Calculated properties

Crystal	Case	Functional	Calculated band gap Eg [eV]
SnNi2LaP	(100) surface slab, about 11 Å thick (on the ordered crystal's own axes), with Ce for the outermost La	PBEsol	0.00